Q: What does HISS give for the (101̄0) surface plane of Fe₃La₂ (P3̄m1) (3.5 Å film)?
A: The work function φ is 3.23 eV.

Q: What does HSE06 give for the (001) surface of VSi2O6 (C2/c) (5.0 Å film)?
A: The largest atomic spin magnetic moment is 0.823 μ_B.

Q: What does r2SCAN+D3(BJ) give for a neutral Zn vacancy (site 2 of 4) in HfZr3Zn8 (P3m1) (36-atom cell, from the pure elements)?
A: The formation energy E_f is 2.28 eV.

Task: estimate the r²SCAN result for Tl at the Rb position (Tl_Rb) in InLiRb₂F₆ (Fm3̄m) (1 in 8).
Answer: energy of substitution 2.33 eV

Q: What does r2SCAN+D3(BJ) give for an ultrathin sheet of Ge₂PtSe₂Te₂ (C2/m) (2 layers)?
A: The cleaving energy is 0.37 J/m².

Task: estimate the PBEsol result for the (110) surface plane of Mo₂TaTi (Cmcm) (10.3 Å film).
Answer: work function φ 4.14 eV

Task: estimate the r²SCAN result for the (010) surface of V9W (P21/m) (8.4 Å film).
Answer: density of states within about 0.2 eV of the Fermi energy 1.365 states/eV per atom

Q: What does HSE06 give for MgCdSn2O6 (R3)?
A: The mean atomic volume is 12.1 Å3/atom.